Simulation summary

Calculations on CsCl-type KCl with HSE06@PBE yield a computed minimum direct band gap of 6.307 eV. Measurements on KCl (Fm-3m) find a band gap of 8.7 eV. Calculations on In2SbCl (Pmn21) (+2% uniaxial strain along [010], other dimensions held) with TPSS yield a computed minimum direct band gap of 0.505 eV. Calculations on tetragonal CsPbFBr₂ (P4/mmm) with DFT-LDA yield a computed minimum direct band gap of 1.398 eV. Calculations on trigonal TiSn₃S₅Se₃ (P3m1) (+2.4% uniaxial strain along [1-100], other dimensions held) with DFT-LDA (remark: doubtful: the cells may differ in a second way, such as a distortion that only some of them made, so their differences needn't come from the stated change) yield a computed minimum direct band gap of 0.280 eV.